Simulation summary

When Y2ZnGa intermetallic in Fm-3m is calculated with r2SCAN, the permittivity at 633 nm (ε1) is 3.4 and the permittivity at 633 nm (ε2) is 25. We ran r2SCAN on SrAl4S7 in Pmn21 and found that its energy above hull is 42 meV/atom, its cohesive energy is 4.54 eV/atom and its density is 2.51 g/cm³. When As2 B1 Cs2 Na1 in C2/m is calculated with r2SCAN+rVV10, the electron mass (at 9° from [10−1]) is 0.38 m_e, the electron mass (at 9° from [101]) is 0.68 m_e and the electron mass (along b) is 1.0 m_e. We ran r2SCAN on As1 P1 Ti1 Zr1 in P6_3mc and found that its quadrupole coupling size (Ti) is 10.5 MHz, its highest NQR line (Ti) is 2.25 MHz, its field gradient Vzz (As) is -1.22 ×10²¹ V/m², its field gradient's asymmetry (As) is 0.00, its quadrupole coupling size (As) is 9.21 MHz and its highest NQR line (As) is 4.60 MHz. We ran r2SCAN+rVV10 on thallium cerium tin sulfide (Tl3Ce2SnS6) in C2/m and found that its net magnetic moment is 0.00 μB/atom. We ran r2SCAN on terbium ruthenium silicide (Tb2Ru3Si5) in Ibam and found that its mean Bader basin volume (Tb) is 15.7 Å³, its mean Bader basin volume (Ru) is 19.2 Å³ and its mean Bader basin volume (Si) is 14.6 Å³. When Zr3NbRu4 intermetallic in Pmmm is calculated with r2SCAN, the colour CIELAB (L*) is 78, the colour CIELAB (a*) is 1, the colour CIELAB (b*) is 0.00 and the colour CIELAB (C*) is 1. We ran r2SCAN+U on Sr3CaMn3TiO12 in Pma2 and found that its field gradient Vzz (Ca) is -1.38 ×10²¹ V/m², its field gradient's asymmetry (Ca) is 0.05, its quadrupole coupling size (Ca) is 1.37 MHz, its highest NQR line (Ca) is 0.293 MHz, its field gradient Vzz (Ti) is -3.49 ×10²¹ V/m² and its field gradient's asymmetry (Ti) is 0.13. We ran r2SCAN on Y2Cu3AgGa4 intermetallic in P-4m2 and found that its states at the Fermi level per eV per atom of its element (Y 4d) is 0.82, its states at the Fermi level per eV per atom of its element (Cu 3d) is 0.13, its states at the Fermi level per eV per atom of its element (Ag 4d) is 0.091, its states at the Fermi level per eV per atom of its element (Ga 4s) is 0.045 and its states at the Fermi level per eV per atom of its element (Ga 4p) is 0.44. We ran r2SCAN+rVV10 on C3H10NO5P in P2_1/c and found that its nearest neighbours (H–O) is 0.98 Å, its nearest neighbours (H–N) is 1.04 Å, its nearest neighbours (C–H) is 1.09 Å, its nearest neighbours (C–O) is 1.22 Å, its nearest neighbours (H–P) is 1.41 Å and its nearest neighbours (P–O) is 1.51 Å. When Ca3Ga4Al7 intermetallic in C2/m is calculated with r2SCAN, the volume is 19.5 Å³/atom. When barium cobalt tantalum oxide (Ba2CoTaO6) in Immm is calculated with r2SCAN+U, the sizes of spin moments (with spin-orbit coupling, Co) is 3.05 μB.